First-principles data

Compound  Case  Theory  Hirshfeld partial charge on chlorine [e]  Minimum Hirshfeld charge on a single F atom [e]  Hirshfeld charge of the most positive fluorine atom [e]
gaseous ClF3  name: chlorine trifluoride  ωB97X-D3(BJ)  0.46  -0.21  -0.05